DFT results

When Ti4NiCu3 in Pmm2 is calculated with r2SCAN-L (remark: doubtful: it includes the strain energy of another functional's geometry), the E_form is -0.2 eV per atom.
We ran MACE-MPA-0 (machine-learned potential) on B20 NiSi in P2_13 and found that its E_form is -0.5 eV per atom. Experiment gives NiSi (Pnma) a formation enthalpy of -89.6 kJ/mol (298 K).
When K2NaBi in P6_3/mmc is calculated with DFT (r2SCAN), the E_form is -0.5 eV per atom.
We ran DFT (PBEsol) on PtCo3Ge4 in Pm and found that its E_form is -0.4 eV per atom.
When Ti4CuTe8 in F-43m is calculated with hybrid DFT (HSE06), the E_form is -0.7 eV per atom.
When ScSbTe in I4/mmm is calculated with PET-OMAD-S (machine-learned potential), the E_form is -0.9 eV per atom.
When Ni2AgSn in Ama2 is calculated with DFT (r2SCAN), the E_form is 0.1 eV per atom.
When Zn4STe3 in Cm is calculated with DFT (PBEsol), the E_form is -0.5 eV per atom.
We ran DFT (LDA) on WAlO4 in Cmmm (remark: doubtful: it includes the strain energy of another functional's geometry) and found that its E_form is -2.9 eV per atom.
We ran SG4 on ScZrS in P4/nmm (remark: doubtful: it includes the strain energy of another functional's geometry) and found that its E_form is -1.2 eV per atom.
When Pd3Cu7 in C2/m is calculated with MACE-MPA-0 (machine-learned potential), the E_form is -0.1 eV per atom.
When MgZnPt6 in Fm-3m is calculated with PET-OMat-S (machine-learned potential), the E_form is -0.5 eV per atom.